BaAgAsTe3 [P21/m], K_{Ba} defect, substituted fraction x = 1/4 by HSE06 hybrid DFT => calculated largest Eg near the Fermi energy 0.555 eV, calculated E_gap (HOMO-LUMO) 0.000 eV
LaFe2Si [R3m], (11-20) slab, film thickness 5.9 Å by DFT (PBEsol) => average nearest-neighbour interatomic distance 2.455 Å, vertical distance between the film's topmost and bottommost nuclei 3.945 Å, min. internuclear distance 2.248 Å